Simulation summary

* CsBiBe2Cl8 [R-3]: r²SCAN+rVV10 energy above hull 24 meV/atom, cohesive energy 3.47 eV/atom, density 3.48 g/cm³, formation energy with spin-orbit coupling -1.636 eV/atom
* Hf<sub>3</sub>Ni<sub>2</sub>Zn<sub>3</sub> [P-62m]: r²SCAN interband ε2 (3 eV) 16, interband ε2 (5 eV) 7.8
* Ag<sub>2</sub>PO<sub>4</sub> [P2<sub>1</sub>/m]: r²SCAN nearest neighbours (P–O) 1.51 Å, nearest neighbours (Ag–O) 2.11 Å
* Ag<sub>5</sub>VS<sub>4</sub>F<sub>2</sub> [Amm2]: r²SCAN shifted to the HSE06 gap calculated onset above band gap 0.25 eV, onset of direct absorption at 10 per μm 1.58 eV, direct absorption at 589 nm 24 per μm, efficiency of an ideal solar cell 0.5 μm thick by direct absorption 25.5 %
* HfNb<sub>2</sub>Al [P2<sub>1</sub>/m]: r²SCAN colour CIELAB (L*) 81, colour CIELAB (a*) -2, colour CIELAB (b*) 8, colour CIELAB (C*) 9
* LaHfSbO<sub>6</sub> [P-31c]: HSE06 calculated least direct gap 5.58 eV, calculated band gap with spin-orbit coupling 5.45 eV, calculated least direct gap with spin-orbit coupling 5.54 eV
* Sr<sub>7</sub>Ir<sub>4</sub>O<sub>19</sub> [P-1]: r²SCAN largest spin moment within a sphere 0.98 μB
* K<sub>2</sub>Bi<sub>2</sub>O<sub>5</sub> [P1]: r²SCAN shifted to the HSE06 gap onset of direct absorption at 1 per μm 3.55 eV, calculated onset above band gap 0.31 eV, onset of direct absorption at 10 per μm 3.57 eV, direct absorption at 589 nm 0.00 per μm, efficiency of an ideal solar cell 0.5 μm thick by direct absorption 1.0 %
* Cu<sub>2</sub>Mg(PO<sub>4</sub>)<sub>2</sub> [C2]: r²SCAN electron mass (along b) 23 m_e, electron mass (at 3° from a) 47 m_e
* TlScSe<sub>2</sub> [P6<sub>3</sub>/mmc]: r²SCAN+rVV10 nearest neighbours (Sc–Se) 2.72 Å, nearest neighbours (Tl–Se) 3.25 Å
* K<sub>3</sub>La<sub>2</sub>ScS<sub>6</sub> [C2/m]: r²SCAN+rVV10 mean Bader basin volume (K) 21.2 Å³, mean Bader basin volume (La) 21.2 Å³, mean Bader basin volume (Sc) 10.7 Å³, mean Bader basin volume (S) 34.0 Å³
* TiCoP [P2<sub>1</sub>/m]: r²SCAN elastic constant (C44) 145 GPa, elastic constant (C55) 141 GPa, elastic constant (C66) 144 GPa, elastic constant (C15) -6.2 GPa, elastic constant (C25) 1.0 GPa, elastic constant (C35) 4.7 GPa